Simulation summary

excess carbon atom in a-W2N, not ZPE-corrected, mean across cells by PBEsol on rescaled r2SCAN geometries (remark: not checked against measurements; for H in metallic glasses such barriers are mostly above the measured ones; a learned potential made the glass) → activation energy of permeation (per atom, from diamond) 1.97 eV
excess oxygen atom in a-WSi2, in one cell, at the highest saddle of the easiest endless path, with nearby atoms Si 1.63, W 2.09, Si 2.14 Å away, without zero-point energy by PBEsol on rescaled r2SCAN geometries (remark: not checked against measurements; for H in metallic glasses such barriers are mostly above the measured ones; a learned potential made the glass) → per-atom permeation barrier with respect to gaseous triplet O2 -0.56 eV, activation energy for diffusion Qd 2.27 eV
excess hydrogen atom in a-Ta36Si14N50, in one cell, at the highest saddle of the easiest endless path, with nearby atoms Si 1.55, Ta 1.79, N 2.06 Å away, without zero-point energy by PBEsol on rescaled r2SCAN geometries (remark: not checked against measurements; a cell of the glass isn't fully settled; for H in metallic glasses such barriers are mostly above the measured ones; a learned potential made the glass) → activation energy for permeation per atom relative to H2 gas 0.81 eV, activation energy for diffusion Qd 1.09 eV
excess hydrogen atom in a-Pd78Cu6Si16, in one cell, at the highest saddle of the easiest endless path, with nearby atoms Cu 1.67, Pd 1.70, Pd 1.76 Å away, without zero-point energy by RPBE on rescaled r2SCAN geometries (remark: the same calculation in r2SCAN missed its lab check on diffusion barriers; for H in metallic glasses such barriers are mostly above the measured ones; a learned potential made the glass) → activation energy for permeation per atom relative to H2 gas 0.25 eV, activation energy for diffusion Qd 0.31 eV
excess hydrogen atom in a-Ti60Ni40, in one cell, at the highest saddle of the easiest endless path, with nearby atoms Ni 1.63, Ni 1.65, Ti 1.93, Ti 2.22, Ti 2.32 Å away, without zero-point energy by RPBE on rescaled r2SCAN geometries (remark: the same calculation in r2SCAN missed its lab check on diffusion barriers; for H in metallic glasses such barriers are mostly above the measured ones; a learned potential made the glass) → activation energy for permeation per atom relative to H2 gas 0.11 eV, activation energy for diffusion Qd 0.72 eV